| compound | space group | theory | mean lattice thermal conductivity at 300 K [W/(m K)] | lattice thermal conductivity across the c axis at 300 K [W/(m K)] | lattice thermal conductivity along the c axis at 300 K [W/(m K)] | mean lattice thermal conductivity at 300 K with a single isotope of each element [W/(m K)] |
|---|---|---|---|---|---|---|
| Hf3N4 | R-3m | PET-MAD-S 1.6 (machine-learned potential) | 4.004 | 4.343 | 3.326 | 4.011 |